| compound | space group | theory | result |
|---|---|---|---|
| B-Ta2O5 | C2/c | r2SCAN | average Ta vibrational frequency ωav 180 cm-1; average O vibrational frequency ωav 463 cm-1 |
| monoclinic Ni₃VO₄(AsO₄) | C2/m, No. 12 | r2SCAN+U | average Ni vibrational frequency ωav 223 cm-1; average V vibrational frequency ωav 411 cm-1; average As vibrational frequency ωav 328 cm-1; average O vibrational frequency ωav 469 cm-1 |
| orthorhombic Nd₃TaO₇ | C222₁, No. 20 | r2SCAN | average Nd vibrational frequency ωav 140 cm-1; average Ta vibrational frequency ωav 174 cm-1; average O vibrational frequency ωav 407 cm-1 |
| triclinic C₂H₆MnO₆P₂ | P1̄, No. 2 | r2SCAN+rVV10 | average Mn vibrational frequency ωav 184 cm-1; average H vibrational frequency ωav 1640 cm-1; average C vibrational frequency ωav 794 cm-1; average P vibrational frequency ωav 610 cm-1; average O vibrational frequency ωav 491 cm-1 |
| orthorhombic Sr₂CaTe₃ | Immm, No. 71 | r2SCAN+rVV10 | average Sr vibrational frequency ωav 110 cm-1; average Ca vibrational frequency ωav 146 cm-1; average Te vibrational frequency ωav 91 cm-1 |
| CuAl2-type Ta2Ni | I4/mcm | r2SCAN | average Ta vibrational frequency ωav 123 cm-1; average Ni vibrational frequency ωav 238 cm-1 |
| Cu3(SeO3)2Br2 | C2/m | r2SCAN+rVV10 | average Cu vibrational frequency ωav 193 cm-1; average Se vibrational frequency ωav 243 cm-1; average Br vibrational frequency ωav 94 cm-1; average O vibrational frequency ωav 453 cm-1 |
| TiP2Se6 | R3 | r2SCAN+rVV10 | average Ti vibrational frequency ωav 229 cm-1; average P vibrational frequency ωav 375 cm-1; average Se vibrational frequency ωav 137 cm-1 |
| hexagonal Zn₂Mo₃O₈ | P6₃mc, No. 186 | r2SCAN+U | average Zn vibrational frequency ωav 183 cm-1; average Mo vibrational frequency ωav 280 cm-1; average O vibrational frequency ωav 479 cm-1 |
| rhombohedral GdZnPO | R3̄m, No. 166 | r2SCAN | average Gd vibrational frequency ωav 129 cm-1; average Zn vibrational frequency ωav 146 cm-1; average P vibrational frequency ωav 280 cm-1; average O vibrational frequency ωav 378 cm-1 |
| rhodochrosite (MnCO₃) | - | r2SCAN+U | average Mn vibrational frequency ωav 182 cm-1; average C vibrational frequency ωav 1011 cm-1; average O vibrational frequency ωav 518 cm-1 |
| rhombohedral PbTiO₃ | R3̄, No. 148 | r2SCAN+rVV10 | average Pb vibrational frequency ωav 92 cm-1; average Ti vibrational frequency ωav 291 cm-1; average O vibrational frequency ωav 414 cm-1 |